Computed values

Crystal	Case	Theory	Remark	Energy of the crystal that it was cut from relative to the bulk monoclinic (P21/c) phase [meV per cation]
vacuum-separated ZrO2 (101) slab containing 7 cation planes and constructed from the nonpolar orthorhombic structure (space group Pbcn)	indexed on a 5.0 × 5.6 × 5.2 Å cell, bare	HSE06 on r²SCAN+rVV10 geometries	not checked against measurements	112.1
isolated slab with 6 metal-atom layers built from bulk P42/nmc Hf0.5Zr0.5O2 in the (001) orientation	indexed on a 3.6 × 3.6 × 5.2 Å cell, Hf and Zr in alternate planes, with 1 H2O taken up on each face per 26 Å² cell	LDA on r²SCAN+rVV10 geometries	not checked against measurements	84.5
polar o-phase (Pca21) HfO2 (011) film with 6 layers of metal ions and vacuum on both sides	polar axis c, bare	r²SCAN+rVV10	not checked against measurements	44.8